First-principles data

With HSE06, we obtain for Y3ScCu4 [P4/mmm, #123] a volume of 20.3 Å³ per atom.